Simulation summary

CuLa2N3 (Immm, #71) by r2SCAN (remark: doubtful) -> spin polarisation near the Fermi level -50.63 %
Al4CuCo2Ru (R-3m, #166) by PBEsol -> energy of formation -0.5 eV per atom
Ni2FeMg5O8 (P4/mmm, #123) by PBEsol (remark: not the ground state) -> elastic constant C13 104.3 GPa, elastic constant C33 267.9 GPa, elastic constant C44 103.9 GPa, largest spin moment on one atom 3.439 μB, Poisson's ratio (Hill average) 0.246, longitudinal speed of sound in a polycrystal 7.684 km/s
Pt5Ni3Si4 (C2, #5) by PBEsol -> bulk modulus 212 GPa
L21 Ir2MnSi by r2SCAN -> net moment 1.2 μB per atom
Ni3CrTi4 (P4/mmm, #123) by PBEsol -> lattice constant a 2.972 Å, lattice constant c 11.92 Å, density 6.616 g/cm³, mean distance to the nearest neighbour 2.563 Å
InTlPd4Hf4Sb2 (I-4, #82) by PET-OMat-S+D3(BJ) (machine-learned potential) -> lowest optical phonon at the zone centre (negative if imaginary) 85.39 cm⁻¹
VHf3C3N (R3m, #160) by PBEsol (remark: without LO-TO splitting) -> top optical phonon 688 cm⁻¹